Calculated properties

ωB97X-D3(BJ) gives the transition state of the gas-phase ligand exchange Ir(EtCp)(CO)2 + AlCl3 → IrCl(CO)2 + Al(EtCp)Cl2 (singlet path, step 2 of 2) a length of the Ir–C bond that is cleaved in the reaction of 2.56 Å, a bond order (Mayer) of the Ir–C bond broken on going from reactants to products of 0.37, a length of the Al–Cl bond that is cleaved in the reaction of 2.23 Å, a bond order (Mayer) of the Al–Cl bond broken on going from reactants to products of 0.80, a separation of the iridium and chlorine atoms between which the reaction forms a bond of 2.45 Å and a Mayer bond order of the Ir–Cl bond formed in the reaction of 0.40.